Relaxed structures from a DFT study of the reaction C2H5* → H* + C2H4(g) (β-hydride elimination; the group's β H atom goes to a surface Al atom that is two bonds from its site) at two neighbouring top atoms (Al-C2H5 and Al-H) on otherwise H-covered AlN(0001)

They can include metastable forms and reference structures, such as a clean host or a free molecule. Learned potentials proposed many of the starting structures, and made any amorphous part.

A slab (Al48B3F9H18N48), relaxed in r2SCAN+rVV10 with the first 45 atoms held:
126
Lattice="10.7519 0 0 -5.3759 9.3114 0 0 0 27.5" pbc="T T F"
F 3.006 1.156 6
F 8.248 2.026 6
F -0.502 3.026 6
F -2.37 4.259 6
F 2.872 5.129 6
F 4.874 6.13 6
F 3.006 7.363 6
F -2.504 8.233 6
F -0.502 9.234 6
B 3.584 0 6.457
B -1.792 3.104 6.457
B 3.584 6.208 6.457
H 8.96 0 6.987
H 0.896 1.552 6.987
H 6.272 1.552 6.987
H 3.584 3.104 6.987
H 0.896 4.656 6.987
H 6.272 4.656 6.987
H -1.792 6.208 6.987
H -4.48 7.76 6.987
H 0.896 7.76 6.987
N 3.584 0 7.997
N 8.96 0 7.997
N 0.896 1.552 7.997
N 6.272 1.552 7.997
N -1.792 3.104 7.997
N 3.584 3.104 7.997
N 0.896 4.656 7.997
N 6.272 4.656 7.997
N -1.792 6.208 7.997
N 3.584 6.208 7.997
N -4.48 7.76 7.997
N 0.896 7.76 7.997
Al 1.792 0 8.585
Al 7.168 0 8.585
Al -0.896 1.552 8.585
Al 4.48 1.552 8.585
Al 1.792 3.104 8.585
Al 7.168 3.104 8.585
Al -0.896 4.656 8.585
Al 4.48 4.656 8.585
Al -3.584 6.208 8.585
Al 1.792 6.208 8.585
Al -0.896 7.76 8.585
Al 4.48 7.76 8.585
N 7.167 0 10.458
N -0.894 1.549 10.472
N 4.482 1.559 10.474
N 1.795 3.102 10.467
N 7.164 3.104 10.473
N 4.481 4.649 10.482
N -0.896 4.661 10.472
N -3.582 6.209 10.46
N 1.786 6.21 10.473
N -0.893 7.752 10.464
N 4.484 7.765 10.472
N -3.591 9.309 10.464
Al 8.957 0 11.088
Al 0.896 1.542 11.088
Al 6.273 1.55 11.089
Al -1.791 3.105 11.089
Al 3.586 3.098 11.102
Al 0.892 4.658 11.082
Al 6.279 4.658 11.086
Al -1.79 6.213 11.098
Al 3.582 6.214 11.081
Al -4.476 7.762 11.096
Al 0.888 7.764 11.095
Al -1.794 9.305 11.077
N 8.955 0 12.958
N 0.897 1.542 12.959
N 6.277 1.547 12.961
N -1.791 3.106 12.998
N 3.583 3.097 13.003
N 0.892 4.656 12.953
N 6.279 4.662 12.961
N -1.793 6.214 12.971
N 3.583 6.215 12.991
N -4.471 7.76 12.966
N 0.887 7.768 12.965
N -1.794 9.302 12.957
Al 4.505 4.661 13.538
Al 4.497 1.508 13.574
Al 9.868 1.525 13.576
Al 1.756 3.098 13.572
Al 7.143 3.102 13.58
Al -0.887 4.685 13.582
Al -3.577 6.215 13.622
Al 1.757 6.217 13.567
Al -0.902 7.763 13.627
Al 4.501 7.792 13.574
Al -3.575 9.307 13.62
Al 1.792 9.308 13.618
N 1.778 6.204 15.449
N 1.786 -0.001 15.479
N 7.163 0.005 15.472
N 4.495 1.545 15.459
N 9.859 1.541 15.463
N 1.784 3.098 15.452
N 7.163 3.115 15.471
N -0.872 4.656 15.474
N 4.476 4.658 15.468
N 7.164 6.201 15.477
N -0.899 7.758 15.49
N 4.479 7.772 15.46
Al 3.576 3.08 15.741
Al 3.567 6.232 15.745
Al -1.785 3.103 15.754
Al 8.934 0.002 16.175
Al 0.901 1.531 16.176
Al 6.284 1.539 16.177
Al 0.914 4.654 16.172
Al 6.298 4.676 16.185
Al -1.8 6.218 16.179
Al -4.467 7.757 16.174
Al 0.885 7.777 16.174
Al -1.805 9.298 16.178
H 0.873 1.657 17.749
H 1.053 4.637 17.747
H 0.992 7.7 17.747
H 8.974 0.021 17.752
H 3.586 0.099 17.753
H 6.279 1.623 17.753
H 6.149 4.613 17.757
H -1.805 6.084 17.753
H 6.199 7.714 17.75
